formula	symmetry	system	theory	remark	result
cubic gallium arsenide	-	H_i-v_Ga associate, charge -1, spin 1/2, about Cs symmetry, nucleus: As with 3 Ga at 2.43 to 2.46 Å, with the most spin, mean of 2 alike	DD-PBE0 on HSE06 geometries	probably depends on the cell's size	quadrupole coupling eQVzz/h of ⁷⁵As 35.0 MHz; net spin on the atom (in its Voronoi cell) 0.206 electrons
wurtzite gallium nitride	-	v_N-As_N associate, charge 0, spin 1/2, about Cs symmetry, nucleus: As with 4 Ga at 2.27 to 2.31 Å, part of the defect, 3.56 Å from the atom with the most spin	PBEsol on HSE06 geometries	-	quadrupole coupling eQVzz/h of ⁷⁵As 47.0 MHz; net spin on the atom (in its Voronoi cell) -0.002 electrons
α-quartz silica	-	B_Si-As_Si associate, charge +1, spin 1/2, about C1 symmetry, nucleus: As with 4 O at 1.66 to 1.68 Å, part of the defect, 3.92 Å from the atom with the most spin	r2SCAN on HSE06 geometries	HSE06, which gave the structure, may spread the hole too far	quadrupole coupling eQVzz/h of ⁷⁵As -35.1 MHz; net spin on the atom (in its Voronoi cell) -0.001 electrons
beta-Ga2O3	C2/m	As on O's site, charge 0, spin 1/2, on the O site with 3 Ga at a mean 1.91 Å, about Cs symmetry, nucleus: As with 3 Ga at 2.26 to 2.34 Å, part of the defect and with the most spin	r2SCAN on HSE06 geometries	this charge is never the stable one	quadrupole coupling eQVzz/h of ⁷⁵As 245 MHz; net spin on the atom (in its Voronoi cell) 0.587 electrons
4H-silicon carbide	P63mc	N_i-As_Si associate, 4H polytype, charge +1, spin 1/2, on the quasi-cubic site of Si, about C1 symmetry, nucleus: As with 4 C at 1.84 to 1.92 Å, part of the defect, 1.84 Å from the atom with the most spin	HSE06	-	quadrupole coupling eQVzz/h of ⁷⁵As -38.5 MHz; field-gradient asymmetry η 0.65; net spin on the atom (in its Voronoi cell) -0.001 electrons; net s spin on the atom (in its PAW sphere) -0.004 electrons; net p spin on the atom (in its PAW sphere) -0.018 electrons; net d spin on the atom (in its PAW sphere) 0.013 electrons